Computed values

| crystal | case | functional | remark | result |
|---|---|---|---|---|
| O-vacancy defect near the Hf0.5Zr0.5O2(100) (orthorhombic)/SiO2 (amorphous) interface | 1.8 Å into the amorphous SiO2 from interface 1, total charge +1, reaction: Si-H-Si → Si-Si + H on a nearby anion | r²SCAN | one path at one site in one model; not checked against measurements | forward energy barrier 1.54 eV; reverse activation energy 3.32 eV; reaction energy -1.77 eV |
| threefold-coordinated C atom (Si_3≡C•) near the interface of SiO2 on polar 4H-SiC faces | 0.8 Å into the 4H-SiC from interface 2, the C face, (000-1), of 4H-SiC against SiO2, total charge 0, reaction: C• + H2 → C-H + H | HISS | one path at one site in one model; the same calculation in HSE06 missed its lab check | forward energy barrier 0.13 eV |
| Si dangling bond with one Ge, one O and one Si neighbour near the interface of HfO2/SiO2 on (001)-oriented Si0.75Ge0.25 strained to Si | 0.6 Å into the Si0.75Ge0.25 from interface 1, the upper (001) face of Si0.75Ge0.25 against SiO2, total charge 0, reaction: Si• + H2S → Si-SH + H | r2SCAN+rVV10 | one path at one site in one model; the released atom ends up bonded, not free; more than one step, with one saddle converged; not checked against measurements | forward energy barrier 0.31 eV; reverse activation energy 0.32 eV |
| regular Zn-O bond near the a-SiO2/a-InGaZnO4 interface | 0.6 Å into the amorphous SiO2 from interface 1, total charge 0, reaction: Zn-O + HCl → Zn-Cl + H-O | RPBE | one path at one site in one model; not checked against measurements | forward energy barrier 2.97 eV; reverse activation energy 0.15 eV; reaction energy 2.82 eV |